Formula & System & Theory & Remark & Shortest C(adsorbate)-Ti(surface) bond length [angstrom] \\
\hline
thiophene adsorbed on bare TiN(100) & molecular adsorbate, areal density 0.86 nm⁻² & rev-vdW-DF2 & - & 2.28 \\
MgCp2 adsorbed on bare C54-TiSi2(001) & molecular adsorbate, areal density 0.64 nm⁻² & rev-vdW-DF2 & partly dissociated, with a bond stretched by over 18%; the thin slab distorts; the surface is metastable, as it has a lower form & 2.40 \\
SiMe4 adsorbed on bare rutile TiO2(110) & molecular adsorbate, areal density 0.87 nm⁻² & r²SCAN+rVV10 & - & 2.95 \\